SrHf(BO3)2 (R-3)
functional: r²SCAN
mass per unit volume: 5.25 g/cc
formation energy ΔE_cp relative to the most competing phases: -14 meV/atom
cohesion energy: 6.96 eV per atom

PbRh2O4 (P2_1/m)
functional: r²SCAN
magnetic moment: 0.00 μB per atom

(11-20) BiCuTe2 surface (P3m1)
functional: r²SCAN
surface energy γ: 0.29 J m⁻²

Mg2MnF6 (P4_2/mnm)
functional: r2SCAN+U
remark: the magnetic order is undecided
largest atom-resolved magnetic moment: 4.25 Bohr magnetons
magnetic polarization J: 0.56 T
magnetic energy difference ΔE = E_other − E_FM (lowest-energy other order): 0.0 meV per magnetic atom

NaLi3Cu2Sn2 (P-4m2)
functional: r2SCAN, for the best-conducting or the mean polarisation
lowest plasmon energy for the electric field along the most conductive direction or averaged over directions: 2.12 eV

TaVO5 (Pmn2_1), temperature: 300, mass of: Ta, mass: 50.9
functional: Boltzmann equation in PET-MAD, on a structure that the potential relaxed and DFT didn't, with Ta's mass set to 50.9
average κ_L at 300 K (MLIP, BTE, one element's mass modified): 4.35 W/(m K)
κ_L along the highest-κ_L direction with one element's mass modified (BTE, MLIP, 300 K): 5.97 W/(m K)
phonon thermal conductivity κ_ph in the lowest-κ direction at 300 K, from the Boltzmann equation with an ML potential and a modified mass for one element: 2.45 W/(m K)
κ_L,max/κ_L,min at 300 K with the mass of one element altered (MLIP, BTE): 2.44
MLIP-BTE mean phonon thermal conductivity κ_ph at 300 K with no isotopic disorder and the atomic mass of one element replaced: 4.35 W/(m K)
mean relative phonon linewidth at 300 K (BTE, machine-learning potential, one element's mass changed): 4.10 %

TmTa5B12 (P6/mmm)
functional: r²SCAN
mass per unit volume: 11.78 g/cc
formation energy ΔE_cp relative to the most competing phases: 41 meV/atom
total density of states (TDOS) at E_F: 0.23 per eV per atom

Li2CeP2 (P-3m1)
functional: HSE
calculated electronic band gap: 1.47 eV

Rb4Re2O9 (P1)
functional: r2SCAN0
high-frequency relative permittivity: 2.48
lowest optical phonon frequency at Γ: 39 cm^-1
highest phonon frequency at Γ with the non-analytical term correction: 979 cm^-1

Cs6MnHfO6 (P2_1)
functional: r2SCAN+U
remark: the magnetic order is undecided
largest atom-resolved magnetic moment: 3.88 Bohr magnetons
magnetic polarization J: 0.00 T
magnetic energy difference ΔE = E_other − E_FM (lowest-energy other order): 0.0 meV per magnetic atom

SrPb3Se4 (Pm-3m)
functional: r2SCAN+rVV10
mass per unit volume: 7.27 g/cc
formation energy ΔE_cp relative to the most competing phases: -2 meV/atom
cohesion energy: 3.86 eV per atom

MgSnO2F2 (Pmma)
functional: r²SCAN
bulk modulus B_0: 145 GPa